Calculated properties

formula  symmetry  case  theory  remark  result
SrAuP  Pmmm  -  DFT-LDA  -  density of states within about 0.4 eV of the Fermi level 0.251 states/eV per atom
tetragonal Ta4Rh5 (100) surface  I4/mmm, no. 139  slab thickness = 8.4 Å  HSE  doubtful: it includes the strain energy of another functional's geometry  surface energy 2.76 J/m2
In5Ga3Te4Se4  Cm  sheet, 1 layer  rVV10  -  hole mass (harmonic mean over directions) 0.852 m_e
trigonal HfSnTe4  P3m1, no. 156  point defect I_Te (site 3 of 4), 1-in-16 replacement  DFT-LDA  -  substitution energy -0.71 eV
orthorhombic Y2BiSbO8  Cmmm, no. 65  point defect V_O^0 (next to 1 Sb and 2 Y), 24-atom simulation cell, with respect to the elemental phases  HSE  doubtful: it includes the strain energy of another functional's geometry  formation energy 2.63 eV
2H-TaS2  -  point defect Hf_Ta, 1-in-8 replacement  r2SCAN+D3(BJ)  -  substitution energy -0.78 eV
trigonal Mg3La3Ir2Au  P31m, no. 157  point defect Mg_Ir^0, 27-atom simulation cell, with respect to the elemental phases  r²SCAN  doubtful: it includes the strain energy of another functional's geometry  formation energy 2.50 eV
monoclinic Ba3Zn2P4 (010) surface  C2/m, no. 12  slab thickness = 6.5 Å  r2SCAN+D3(BJ)-ATM  -  surface energy 0.91 J/m2